compound  symmetry  case  theory  Bader charge of the Br atom in charge state +2 [e]
In4AsP3  P-43m  Br on P's site, an ordered alloy  r²SCAN+rVV10  -0.60